Relaxed structures from a DFT study of the reaction SiH3(g) + H* → SiH4(g) (abstraction by a radical) at a surface Si atom on H-covered 3C-SiC(001)-2×1

They can include metastable forms and reference structures, such as a clean host or a free molecule. Learned potentials proposed many of the starting structures, and made any amorphous part.

A slab (C48H35Si65, net moment 1 μB), relaxed in r2SCAN+rVV10 with the first 48 atoms held:
148
Lattice="12.311 0 0 0 12.311 0 0 0 25" pbc="T T F"
H 1.539 1.739 6
H 4.617 1.739 6
H 7.694 1.739 6
H 10.772 1.739 6
H 1.539 4.416 6
H 4.617 4.416 6
H 7.694 4.416 6
H 10.772 4.416 6
H 1.539 7.895 6
H 4.617 7.895 6
H 7.694 7.895 6
H 10.772 7.895 6
H 1.539 10.572 6
H 4.617 10.572 6
H 7.694 10.572 6
H 10.772 10.572 6
Si 1.539 1.21 7.393
Si 4.617 1.21 7.393
Si 7.694 1.21 7.393
Si 10.772 1.21 7.393
Si 1.539 4.946 7.393
Si 4.617 4.946 7.393
Si 7.694 4.946 7.393
Si 10.772 4.946 7.393
Si 1.539 7.365 7.393
Si 4.617 7.365 7.393
Si 7.694 7.365 7.393
Si 10.772 7.365 7.393
Si 1.539 11.101 7.393
Si 4.617 11.101 7.393
Si 7.694 11.101 7.393
Si 10.772 11.101 7.393
C 0 1.539 8.399
C 3.078 1.539 8.399
C 6.156 1.539 8.399
C 9.233 1.539 8.399
C 0 4.617 8.399
C 3.078 4.617 8.399
C 6.156 4.617 8.399
C 9.233 4.617 8.399
C 0 7.694 8.399
C 3.078 7.694 8.399
C 6.156 7.694 8.399
C 9.233 7.694 8.399
C 0 10.772 8.399
C 3.078 10.772 8.399
C 6.156 10.772 8.399
C 9.233 10.772 8.399
Si 3.09 0 9.526
Si 6.143 0 9.526
Si 9.246 0 9.527
Si 12.299 0 9.527
Si 3.089 3.078 9.457
Si 6.144 3.077 9.455
Si 9.245 3.078 9.457
Si 12.299 3.078 9.458
Si 3.09 6.155 9.526
Si 6.144 6.155 9.525
Si 9.246 6.155 9.527
Si 12.299 6.155 9.527
Si 3.088 9.233 9.456
Si 6.144 9.234 9.455
Si 9.245 9.233 9.457
Si 12.299 9.233 9.458
C 1.538 3.079 10.536
C 7.695 3.078 10.534
C 1.538 9.232 10.535
C 7.695 9.233 10.534
C 1.539 0 10.575
C 4.617 0 10.627
C 7.694 0 10.575
C 10.772 0 10.629
C 4.617 3.076 10.584
C 10.771 3.079 10.589
C 1.539 6.155 10.576
C 4.617 6.155 10.625
C 7.695 6.155 10.574
C 10.772 6.155 10.63
C 4.617 9.235 10.583
C 10.771 9.232 10.589
Si 1.539 1.552 11.623
Si 7.694 1.552 11.623
Si 1.54 4.608 11.628
Si 7.694 4.604 11.622
Si 1.54 7.703 11.627
Si 7.694 7.707 11.622
Si 1.539 10.759 11.623
Si 7.694 10.759 11.623
Si 4.616 1.551 11.716
Si 10.772 1.552 11.719
Si 4.618 4.602 11.711
Si 10.77 4.605 11.721
Si 4.618 7.709 11.71
Si 10.77 7.706 11.721
Si 4.617 10.76 11.716
Si 10.772 10.759 11.719
C 0.02 1.545 12.76
C 3.058 1.544 12.757
C 6.175 1.545 12.758
C 9.212 1.546 12.761
C 0.02 4.608 12.764
C 3.066 4.606 12.756
C 6.174 4.609 12.753
C 9.209 4.612 12.764
C 0.02 7.702 12.764
C 3.065 7.706 12.754
C 6.175 7.702 12.753
C 9.209 7.699 12.764
C 0.02 10.766 12.76
C 3.058 10.767 12.758
C 6.175 10.766 12.759
C 9.213 10.765 12.76
Si 0.349 0 13.79
Si 2.731 0 13.788
Si 6.503 0 13.789
Si 8.884 0 13.79
Si 0.352 3.075 13.808
Si 2.734 3.075 13.805
Si 6.5 3.078 13.803
Si 8.882 3.078 13.807
Si 0.346 6.156 13.789
Si 2.734 6.156 13.789
Si 6.482 6.156 13.782
Si 8.875 6.156 13.796
Si 0.351 9.236 13.807
Si 2.733 9.235 13.805
Si 6.502 9.232 13.803
Si 8.883 9.233 13.806
H 3.44 0.001 15.093
H 5.793 0.001 15.094
H 9.593 0 15.095
H 11.951 0 15.095
H 3.45 3.066 15.106
H 5.778 3.08 15.1
H 9.598 3.078 15.108
H 11.948 3.074 15.109
H 5.714 6.16 15.059
H 9.585 6.155 15.101
H 11.964 6.156 15.101
H 3.45 9.237 15.105
H 5.784 9.227 15.103
H 9.599 9.233 15.108
H 11.947 9.236 15.109
H 3.744 5.286 16.847
H 5.955 4.546 17.504
Si 4.837 5.461 17.834
H 5.319 6.863 17.792
H 4.332 5.152 19.193

A slab (C48H35Si65, net moment 1 μB), relaxed in r2SCAN+rVV10 with the first 48 atoms held:
148
Lattice="12.311 0 0 0 12.311 0 0 0 25" pbc="T T F"
H 1.539 1.739 6
H 4.617 1.739 6
H 7.694 1.739 6
H 10.772 1.739 6
H 1.539 4.416 6
H 4.617 4.416 6
H 7.694 4.416 6
H 10.772 4.416 6
H 1.539 7.895 6
H 4.617 7.895 6
H 7.694 7.895 6
H 10.772 7.895 6
H 1.539 10.572 6
H 4.617 10.572 6
H 7.694 10.572 6
H 10.772 10.572 6
Si 1.539 1.21 7.393
Si 4.617 1.21 7.393
Si 7.694 1.21 7.393
Si 10.772 1.21 7.393
Si 1.539 4.946 7.393
Si 4.617 4.946 7.393
Si 7.694 4.946 7.393
Si 10.772 4.946 7.393
Si 1.539 7.365 7.393
Si 4.617 7.365 7.393
Si 7.694 7.365 7.393
Si 10.772 7.365 7.393
Si 1.539 11.101 7.393
Si 4.617 11.101 7.393
Si 7.694 11.101 7.393
Si 10.772 11.101 7.393
C 0 1.539 8.399
C 3.078 1.539 8.399
C 6.156 1.539 8.399
C 9.233 1.539 8.399
C 0 4.617 8.399
C 3.078 4.617 8.399
C 6.156 4.617 8.399
C 9.233 4.617 8.399
C 0 7.694 8.399
C 3.078 7.694 8.399
C 6.156 7.694 8.399
C 9.233 7.694 8.399
C 0 10.772 8.399
C 3.078 10.772 8.399
C 6.156 10.772 8.399
C 9.233 10.772 8.399
Si 3.089 0 9.526
Si 6.144 0 9.525
Si 9.246 0 9.527
Si 12.299 0 9.526
Si 3.087 3.077 9.455
Si 6.146 3.077 9.454
Si 9.245 3.078 9.458
Si 12.3 3.078 9.457
Si 3.087 6.156 9.527
Si 6.144 6.156 9.524
Si 9.247 6.156 9.529
Si 12.299 6.156 9.53
Si 3.087 9.234 9.455
Si 6.146 9.234 9.454
Si 9.245 9.233 9.458
Si 12.3 9.233 9.457
C 1.537 3.079 10.535
C 7.694 3.08 10.536
C 1.537 9.232 10.535
C 7.694 9.231 10.536
C 1.539 0 10.575
C 4.617 0 10.625
C 7.694 0 10.574
C 10.773 0 10.628
C 4.618 3.072 10.578
C 10.774 3.077 10.589
C 1.538 6.156 10.58
C 4.618 6.155 10.624
C 7.693 6.155 10.576
C 10.773 6.155 10.637
C 4.618 9.239 10.578
C 10.774 9.234 10.589
Si 1.539 1.552 11.623
Si 7.694 1.552 11.622
Si 1.538 4.603 11.63
Si 7.695 4.61 11.627
Si 1.538 7.708 11.63
Si 7.695 7.701 11.627
Si 1.539 10.759 11.623
Si 7.694 10.759 11.622
Si 4.616 1.55 11.714
Si 10.774 1.55 11.719
Si 4.611 4.595 11.701
Si 10.775 4.599 11.725
Si 4.611 7.716 11.701
Si 10.775 7.712 11.725
Si 4.616 10.761 11.714
Si 10.774 10.761 11.719
C 3.069 4.601 12.746
C 3.069 7.71 12.746
C 0.021 1.545 12.762
C 3.059 1.544 12.757
C 6.174 1.544 12.757
C 9.213 1.542 12.759
C 0.023 4.609 12.778
C 6.17 4.598 12.752
C 9.196 4.596 12.756
C 0.023 7.702 12.778
C 6.17 7.713 12.752
C 9.196 7.715 12.756
C 0.021 10.766 12.762
C 3.059 10.767 12.757
C 6.174 10.767 12.757
C 9.213 10.769 12.759
Si 6.415 6.155 13.734
Si 0.35 0 13.791
Si 2.732 0 13.788
Si 6.502 0 13.787
Si 8.884 0 13.788
Si 0.355 3.074 13.812
Si 2.736 3.078 13.802
Si 6.502 3.07 13.808
Si 8.88 3.07 13.803
Si 0.368 6.156 13.813
Si 2.743 6.155 13.761
Si 9.171 6.156 13.822
Si 0.355 9.237 13.812
Si 2.736 9.233 13.802
Si 6.502 9.241 13.808
Si 8.88 9.241 13.803
H 10.625 6.155 14.245
H 3.443 0 15.092
H 5.793 0 15.093
H 9.592 0 15.094
H 11.953 0 15.096
H 3.458 3.079 15.1
H 5.784 3.079 15.107
H 9.601 3.079 15.103
H 11.953 3.066 15.116
H 3.461 6.155 15.064
H 5.78 6.156 15.074
H 3.458 9.232 15.1
H 5.784 9.232 15.107
H 9.601 9.231 15.103
H 11.953 9.245 15.116
H 12.286 6.156 15.249
Si 8.55 6.157 16.13
H 7.747 4.95 16.456
H 7.744 7.362 16.454
H 9.777 6.159 16.977

A slab (C48H35Si65, net moment 1 μB), relaxed in r2SCAN+rVV10 with the first 48 atoms held:
148
Lattice="12.311 0 0 0 12.311 0 0 0 25" pbc="T T F"
H 1.539 1.739 6
H 4.617 1.739 6
H 7.694 1.739 6
H 10.772 1.739 6
H 1.539 4.416 6
H 4.617 4.416 6
H 7.694 4.416 6
H 10.772 4.416 6
H 1.539 7.895 6
H 4.617 7.895 6
H 7.694 7.895 6
H 10.772 7.895 6
H 1.539 10.572 6
H 4.617 10.572 6
H 7.694 10.572 6
H 10.772 10.572 6
Si 1.539 1.21 7.393
Si 4.617 1.21 7.393
Si 7.694 1.21 7.393
Si 10.772 1.21 7.393
Si 1.539 4.946 7.393
Si 4.617 4.946 7.393
Si 7.694 4.946 7.393
Si 10.772 4.946 7.393
Si 1.539 7.365 7.393
Si 4.617 7.365 7.393
Si 7.694 7.365 7.393
Si 10.772 7.365 7.393
Si 1.539 11.101 7.393
Si 4.617 11.101 7.393
Si 7.694 11.101 7.393
Si 10.772 11.101 7.393
C 0 1.539 8.399
C 3.078 1.539 8.399
C 6.156 1.539 8.399
C 9.233 1.539 8.399
C 0 4.617 8.399
C 3.078 4.617 8.399
C 6.156 4.617 8.399
C 9.233 4.617 8.399
C 0 7.694 8.399
C 3.078 7.694 8.399
C 6.156 7.694 8.399
C 9.233 7.694 8.399
C 0 10.772 8.399
C 3.078 10.772 8.399
C 6.156 10.772 8.399
C 9.233 10.772 8.399
Si 3.09 0 9.526
Si 6.143 0 9.526
Si 9.246 0 9.526
Si 12.299 0 9.526
Si 3.089 3.078 9.456
Si 6.144 3.077 9.456
Si 9.245 3.077 9.456
Si 12.3 3.078 9.456
Si 3.09 6.156 9.527
Si 6.143 6.156 9.527
Si 9.245 6.156 9.527
Si 12.299 6.156 9.527
Si 3.09 9.233 9.457
Si 6.144 9.233 9.457
Si 9.245 9.233 9.457
Si 12.299 9.233 9.457
C 1.539 3.078 10.534
C 7.694 3.077 10.532
C 1.539 9.233 10.534
C 7.694 9.232 10.535
C 1.539 0 10.575
C 4.616 0 10.627
C 7.694 0.001 10.574
C 10.773 0 10.627
C 4.616 3.077 10.585
C 10.773 3.077 10.585
C 1.539 6.156 10.576
C 4.617 6.156 10.629
C 7.694 6.157 10.576
C 10.772 6.157 10.629
C 4.617 9.233 10.588
C 10.772 9.233 10.588
Si 1.539 1.552 11.623
Si 7.694 1.552 11.623
Si 1.539 4.604 11.623
Si 7.694 4.603 11.619
Si 1.539 7.708 11.624
Si 7.694 7.708 11.627
Si 1.539 10.759 11.624
Si 7.695 10.76 11.621
Si 4.616 1.551 11.717
Si 10.772 1.551 11.717
Si 4.616 4.603 11.716
Si 10.772 4.604 11.716
Si 4.618 7.707 11.72
Si 10.771 7.707 11.72
Si 4.617 10.76 11.717
Si 10.772 10.76 11.717
C 0.02 1.545 12.759
C 3.058 1.545 12.759
C 6.175 1.546 12.76
C 9.214 1.546 12.759
C 0.019 4.61 12.76
C 3.058 4.61 12.759
C 6.176 4.608 12.754
C 9.213 4.608 12.753
C 0.02 7.701 12.761
C 3.058 7.701 12.761
C 6.177 7.701 12.768
C 9.211 7.701 12.768
C 0.019 10.766 12.76
C 3.059 10.766 12.76
C 6.177 10.767 12.754
C 9.212 10.767 12.755
Si 0.348 0 13.789
Si 2.73 0 13.789
Si 8.885 -0.001 13.787
Si 0.348 3.078 13.805
Si 2.73 3.078 13.805
Si 6.504 3.079 13.803
Si 8.885 3.079 13.803
Si 6.502 6.15 13.79
Si 8.886 6.15 13.79
Si 0.349 6.155 13.789
Si 2.729 6.155 13.789
Si 0.349 9.234 13.806
Si 2.729 9.234 13.806
Si 6.503 9.239 13.81
Si 8.886 9.238 13.811
Si 6.504 12.31 13.787
H 3.439 0.001 15.094
H 11.95 0.001 15.094
H 3.447 3.078 15.106
H 5.791 3.086 15.106
H 9.599 3.086 15.106
H 11.943 3.078 15.106
H 5.755 6.125 15.075
H 9.629 6.126 15.077
H 3.434 6.155 15.097
H 11.954 6.156 15.097
H 3.442 9.232 15.109
H 11.947 9.233 15.109
H 5.761 9.266 15.094
H 9.626 9.261 15.096
H 5.795 12.305 15.093
H 9.594 12.308 15.092
Si 7.645 7.342 16.902
H 7.709 5.881 17.154
H 6.365 7.906 17.399
H 8.807 8.033 17.516
